Relaxed structures from a DFT study of Ga on Si's site next to P on Ge's site in SiGe (F-43m); an ordered alloy

They can include metastable forms, forms that only their symmetry keeps from distorting, and reference structures, such as a clean host or a free molecule. Many lattices were held, and may come from another functional. Learned potentials proposed many of the starting structures, and made any amorphous part.

A supercell with the defect (1 Ga, 107 Ge, 1 P and 107 Si atoms), relaxed in r2SCAN:
216
Lattice="-0.0001 0 -16.6403 16.6402 0 0.0001 0 -16.6402 0" pbc="T T T"
Ge 5.55 -11.096 -16.637
Ge 5.549 -5.575 -16.638
Ge 2.747 -2.774 -16.638
Ge 13.866 -2.771 -16.637
Si 1.386 -15.254 -15.253
Si 6.929 -15.259 -15.258
Si 12.479 -15.253 -15.254
Si 4.159 -12.481 -15.254
Si 9.707 -12.481 -15.254
Si 15.254 -12.479 -15.254
Si 1.387 -9.689 -15.271
Si 6.936 -9.707 -15.251
Si 12.481 -9.706 -15.254
Si 9.706 -6.933 -15.253
Si 15.272 -6.932 -15.272
Si 6.925 -4.174 -15.262
Si 12.479 -4.16 -15.255
Si 4.145 -1.394 -15.261
Si 9.702 -1.39 -15.258
Si 15.253 -1.384 -15.251
Si 4.181 -6.937 -15.24
Si 1.382 -4.139 -15.24
Ge 0.002 -13.866 -13.867
Ge 5.548 -13.87 -13.867
Ge 11.093 -13.868 -13.866
Ge 2.775 -11.085 -13.875
Ge 8.322 -11.096 -13.865
Ge 13.868 -11.093 -13.867
Ge 0.003 -8.317 -13.868
Ge 5.546 -8.332 -13.855
Ge 11.095 -8.319 -13.867
Ge 2.775 -5.546 -13.872
Ge 8.321 -5.543 -13.866
Ge 13.876 -5.547 -13.876
Ge 5.545 -2.775 -13.876
Ge 11.092 -2.774 -13.867
Ge 16.628 -2.775 -13.854
Ge 2.777 0 -13.866
Ge 8.318 -0.003 -13.868
Ge 13.865 0.001 -13.865
Si 4.158 -15.251 -12.478
Si 9.705 -15.255 -12.482
Si 15.254 -15.253 -12.48
Si 1.387 -12.475 -12.485
Si 6.933 -12.481 -12.48
Si 12.48 -12.48 -12.481
Si 4.161 -9.713 -12.473
Si 9.707 -9.706 -12.48
Si 15.255 -9.705 -12.483
Si 1.39 -6.93 -12.483
Si 6.934 -6.933 -12.481
Si 12.484 -6.933 -12.486
Si 4.16 -4.159 -12.484
Si 9.708 -4.161 -12.479
Si 15.246 -4.159 -12.474
Si 1.386 -1.385 -12.481
Si 6.929 -1.39 -12.485
Si 12.478 -1.386 -12.48
Ge 2.774 -13.864 -11.09
Ge 8.321 -13.868 -11.094
Ge 13.867 -13.867 -11.094
Ge 0.001 -11.093 -11.095
Ge 5.546 -11.096 -11.09
Ge 11.093 -11.094 -11.094
Ge 2.773 -8.32 -11.095
Ge 8.32 -8.319 -11.092
Ge 13.868 -8.32 -11.096
Ge 0 -5.548 -11.095
Ge 5.546 -5.546 -11.096
Ge 11.097 -5.548 -11.09
Ge 2.775 -2.774 -11.096
Ge 8.32 -2.774 -11.095
Ge 13.864 -2.774 -11.089
Ge 0.001 -0.001 -11.092
Ge 5.547 -0.001 -11.095
Ge 11.093 0 -11.094
Si 1.387 -15.258 -9.702
Si 6.933 -15.253 -9.708
Si 12.48 -15.253 -9.707
Si 4.16 -12.476 -9.703
Si 9.706 -12.48 -9.707
Si 15.254 -12.481 -9.708
Si 1.387 -9.706 -9.709
Si 6.933 -9.706 -9.706
Si 12.479 -9.706 -9.708
Si 4.16 -6.933 -9.709
Si 9.701 -6.933 -9.703
Si 15.253 -6.933 -9.709
Si 1.386 -4.159 -9.71
Si 6.932 -4.16 -9.708
Si 12.483 -4.16 -9.704
Si 4.159 -1.387 -9.708
Si 9.707 -1.386 -9.708
Si 15.254 -1.387 -9.706
Ge 0.001 -13.87 -8.319
Ge 5.547 -13.863 -8.323
Ge 11.093 -13.868 -8.32
Ge 2.772 -11.089 -8.315
Ge 8.32 -11.093 -8.319
Ge 13.865 -11.096 -8.322
Ge 5.545 -8.317 -8.318
Ge 11.091 -8.32 -8.319
Ge 16.637 -8.324 -8.324
Ge 2.774 -5.547 -8.324
Ge 8.311 -5.547 -8.311
Ge 13.871 -5.548 -8.316
Ge 0.003 -2.775 -8.318
Ge 5.55 -2.771 -8.321
Ge 11.097 -2.774 -8.323
Ge 2.775 -0.009 -8.31
Ge 8.322 0.001 -8.322
Ge 13.868 0 -8.319
Si 9.707 -15.253 -6.933
Si 15.255 -15.256 -6.932
Si 4.161 -15.247 -6.94
Si 1.387 -12.482 -6.933
Si 6.933 -12.479 -6.933
Si 12.479 -12.481 -6.933
Si 4.162 -9.701 -6.928
Si 9.704 -9.705 -6.932
Si 15.252 -9.708 -6.935
Si 1.383 -6.935 -6.944
Si 6.915 -6.933 -6.915
Si 12.478 -6.933 -6.934
Si 4.16 -4.159 -6.939
Si 9.713 -4.159 -6.941
Si 15.258 -4.157 -6.929
Si 1.387 -1.404 -6.915
Si 6.936 -1.384 -6.934
Si 12.481 -1.387 -6.933
Ge 5.546 -16.629 -5.558
Ge 8.333 -2.775 -5.559
Ge 2.774 -13.869 -5.546
Ge 8.32 -13.866 -5.545
Ge 13.868 -13.87 -5.546
Ge 5.545 -11.093 -5.543
Ge 11.092 -11.093 -5.546
Ge 16.638 -11.098 -5.549
Ge 2.759 -8.319 -5.546
Ge 8.319 -8.317 -5.543
Ge 13.863 -8.323 -5.55
Ge 0.001 -5.56 -5.546
Ge 5.532 -5.525 -5.521
Ge 11.092 -5.548 -5.546
Ge 2.796 -2.789 -5.521
Ge 13.869 -2.775 -5.543
Ge 0.003 -0.002 -5.544
Ge 11.095 -0.001 -5.545
Si 1.39 -15.257 -4.156
Si 6.934 -15.254 -4.161
Si 12.485 -15.258 -4.16
Si 4.16 -12.483 -4.16
Si 9.702 -12.475 -4.16
Si 15.254 -12.482 -4.16
Si 1.384 -9.717 -4.163
Si 6.916 -9.689 -4.16
Si 12.479 -9.707 -4.16
Si 9.704 -6.93 -4.157
Si 15.243 -6.935 -4.163
Si 12.477 -4.159 -4.16
Si 6.948 -4.138 -4.165
Si 4.181 -1.373 -4.163
Si 9.706 -1.385 -4.161
Si 15.272 -1.404 -4.16
Si 4.109 -6.912 -4.138
Si 1.409 -4.211 -4.138
Ge 0.001 -13.869 -2.773
Ge 5.547 -13.871 -2.772
Ge 11.097 -13.864 -2.773
Ge 2.774 -11.098 -2.772
Ge 8.312 -11.085 -2.772
Ge 13.871 -11.09 -2.774
Ge 0.001 -8.319 -2.787
Ge 5.533 -8.297 -2.751
Ge 11.093 -8.321 -2.774
P 2.74 -5.581 -2.807
Ge 8.315 -5.546 -2.772
Ge 13.863 -5.547 -2.773
Ge 0.025 -2.789 -2.751
Ge 5.549 -2.774 -2.8
Ge 11.091 -2.774 -2.772
Ge 2.775 -0.006 -2.771
Ge 8.321 0 -2.769
Ge 13.877 -0.009 -2.772
Si 4.161 -15.257 -1.386
Si 9.709 -15.251 -1.389
Si 15.247 -15.247 -1.386
Si 1.387 -12.483 -1.386
Si 6.933 -12.481 -1.387
Si 12.484 -12.476 -1.387
Si 4.161 -9.712 -1.386
Si 9.714 -9.713 -1.386
Si 15.259 -9.701 -1.384
Si 1.409 -6.912 -1.438
Si 6.947 -6.937 -1.366
Si 12.478 -6.933 -1.387
Ga 4.148 -4.172 -1.399
Si 9.703 -4.159 -1.387
Si 15.248 -4.159 -1.386
Si 1.383 -1.373 -1.365
Si 6.926 -1.394 -1.402
Si 12.479 -1.387 -1.387
Ge 16.629 -16.629 -0.001
Ge 2.775 -13.871 0.001
Ge 8.32 -13.87 0.001
Ge 13.864 -13.863 0
Ge 0.004 -11.093 -0.002
Ge 11.097 -11.096 0
Ge 2.796 -8.297 -0.014
Ge 8.332 -8.333 -0.001
Ge 13.869 -8.317 -0.002
Ge 0.026 -5.525 -0.015
Ge 11.091 -5.546 0
Ge 8.311 -2.776 -0.002
Ge 5.545 -0.01 -0.002
Ge 11.092 -0.001 0
